First-principles data

compound  symmetry  method  result
MgPd14Zn  P4/mmm  r²SCAN  minimum Pd–Zn interatomic distance 2.73 Å; minimum Mg–Pd interatomic distance 2.74 Å; Pd–Pd nearest-neighbor distance 2.74 Å
CrRh4Al3  Pmmm  r²SCAN  minimum Rh–Al interatomic distance 2.55 Å; minimum Cr–Rh interatomic distance 2.59 Å
Ag5Ga3  P-4m2  r²SCAN  Ag–Ag nearest-neighbor distance 2.84 Å; minimum Ag–Ga interatomic distance 2.84 Å
MoFeSb  F-43m  r²SCAN  minimum Fe–Sb interatomic distance 2.54 Å; minimum Mo–Fe interatomic distance 2.54 Å
C5H11N2O5P  P-1  r2SCAN+rVV10  minimum H–O interatomic distance 0.99 Å; minimum H–N interatomic distance 1.02 Å; minimum C–H interatomic distance 1.08 Å; minimum C–N interatomic distance 1.33 Å; minimum P–O interatomic distance 1.51 Å
RbBiPo2  R-3m  r2SCAN+rVV10  minimum Bi–Po interatomic distance 3.24 Å; minimum Rb–Po interatomic distance 3.71 Å
Cs2RbPaO4  P2/m  r²SCAN  minimum Pa–O interatomic distance 2.03 Å; minimum Rb–O interatomic distance 2.81 Å; minimum Cs–O interatomic distance 2.95 Å
KAgTiTe3  P21/m  r2SCAN+rVV10  minimum Ti–Te interatomic distance 2.72 Å; minimum Ag–Te interatomic distance 2.74 Å; minimum K–Te interatomic distance 3.49 Å
ScNiZn4  Pmma  r²SCAN  minimum Ni–Zn interatomic distance 2.30 Å; minimum Sc–Ni interatomic distance 2.47 Å; Zn–Zn nearest-neighbor distance 2.56 Å
RbHg2TiBr8  P-1  r2SCAN+U+rVV10  minimum Ti–Br interatomic distance 2.50 Å; minimum Hg–Br interatomic distance 2.56 Å; minimum Rb–Br interatomic distance 3.35 Å
Mg6In5Sn  Immm  r²SCAN  minimum Mg–In interatomic distance 3.13 Å; minimum Mg–Sn interatomic distance 3.15 Å
Cs2CaCu3F12  R-3m  r²SCAN  minimum Cu–F interatomic distance 1.88 Å; minimum Ca–F interatomic distance 2.25 Å; minimum Cs–F interatomic distance 3.09 Å
La2Tc2Br  P63/mmc  r2SCAN+rVV10  Tc–Tc nearest-neighbor distance 2.47 Å; minimum La–Tc interatomic distance 2.97 Å; minimum La–Br interatomic distance 3.35 Å
Y3AgSnSe7  P63  r²SCAN  minimum Sn–Se interatomic distance 2.53 Å; minimum Ag–Se interatomic distance 2.58 Å; minimum Y–Se interatomic distance 2.85 Å
MgCdSe2  I-42d  r2SCAN+rVV10  minimum Mg–Se interatomic distance 2.56 Å; minimum Cd–Se interatomic distance 2.65 Å
MgNbFeIr  F-43m  r²SCAN  minimum Mg–Fe interatomic distance 2.70 Å; minimum Mg–Ir interatomic distance 2.70 Å; minimum Nb–Fe interatomic distance 2.70 Å
YPdAu4  R3m  r²SCAN  Au–Au nearest-neighbor distance 2.71 Å; minimum Pd–Au interatomic distance 2.71 Å; minimum Y–Au interatomic distance 3.16 Å
Ca3CeTi4O12  Pm  r2SCAN+U  minimum Ti–O interatomic distance 1.94 Å; minimum Ca–O interatomic distance 2.35 Å; minimum Ce–O interatomic distance 2.39 Å
Sc2MgTi  P4/mmm  r²SCAN  minimum Sc–Ti interatomic distance 3.02 Å; minimum Sc–Mg interatomic distance 3.23 Å
Y3Mg3CuZn2  P-62m  r²SCAN  minimum Mg–Cu interatomic distance 2.74 Å; minimum Mg–Zn interatomic distance 2.91 Å; minimum Y–Cu interatomic distance 3.06 Å
Na2BeGeAs2  P3m1  r²SCAN  minimum Be–As interatomic distance 2.19 Å; minimum Ge–As interatomic distance 2.51 Å; minimum Na–As interatomic distance 3.06 Å
Y5In2Ge2  Cmce  r²SCAN  minimum Y–Ge interatomic distance 2.90 Å; minimum Y–In interatomic distance 3.13 Å
YZrNi2  P21/m  r²SCAN  minimum Zr–Ni interatomic distance 2.57 Å; Ni–Ni nearest-neighbor distance 2.62 Å; minimum Y–Ni interatomic distance 2.80 Å
Y3CoBi  P21/m  r2SCAN+rVV10  Co–Co nearest-neighbor distance 2.28 Å; minimum Y–Co interatomic distance 2.73 Å; minimum Y–Bi interatomic distance 3.20 Å